free-standing wurtzite (P6_3mc) ZnO(11-20) slab with 10 cation layers, clean surface
functional: PBEsol on r²SCAN+rVV10 geometries
remark: not checked against measurements
surface energy (mean of both faces): 1.05 J/m2
energy relative to the bulk wurtzite (P63mc) phase: 190.1 meV per cation
magnitude of the difference between its faces' vacuum levels: 0.00 eV

bare a-Al2O3 surface, surface Al atom (bonded to 4 O; 2.4 Å below the adsorbate-free surface's top heavy atom) beside reacted HfCl4 (split into Cl3Hf (on Al and O) and Cl (on Al)), surface coverage 0.90 nm⁻²
functional: PBEsol ΔSCF on r²SCAN+rVV10 geometries
remark: its lab check passed, but had no case like this; one small patch, and a learned potential made the glass; its calibration, in a metal, may not carry over; other products may be lower
core-level Al 2p3/2 binding energy (from the vacuum level of the adsorbate-free surface, calibrated to one measured line): 80.18 eV

fragmentation of gaseous Ga(SH) into Ga⁻ and SH upon electron attachment
functional: r²SCAN-D4//ωB97X-D3(BJ)
remark: not checked against measurements; an atom's spin-orbit lowering may be too small
thermochemical threshold energy at 0 K: 3.14 eV

amorphous MgSiO3, reaction Si-O + NH3 → Si-NH2 + H-O of one molecule with one Si-O bond, lowest found in a search over such bonds
functional: PBE0-D3(BJ) on r²SCAN+rVV10 geometries
remark: barely checked against measurements; a learned potential made the glass; probably about 0.2 eV too low, to judge by coupled cluster on molecules; the search is unsure in glasses with a metal; the attacked bond doesn't fully break; a higher saddle may lie on the way
transition-state energy (relative to the free gas and the empty glass): 0.23 eV